Calculated properties

DFT (r2SCAN) gives an O atom (bonded to 2 In and 2 Zn; to 2 In and 1 Zn without the defect; 2.86 Å from the defect) at interstitial H (charge -1; as H on metal; nearest metals In at 1.7 Å, In at 3.0 Å, Ga at 3.2 Å, In at 3.3 Å and Zn at 3.6 Å) in low-density amorphous structure of InGaZnO₄ at 4.75 grams per cubic centimetre (remark: not checked against measurements; a learned potential made the glass; usually not the lowest form at this charge; without the cell's charged background, about 0.2 eV higher per unit of positive charge; with the core hole its sign may differ) an initial-state ΔBE(O 1s) vs. the O mean in the defect-free film of -0.46 eV and a change in the atom's initial-state O 1s binding energy on introducing the defect of -0.45 eV.